{"compound": "orthorhombic SmNi4Si", "space_group": "Cmmm", "method": "r²SCAN", "E_form [eV atom⁻¹]": -0.6}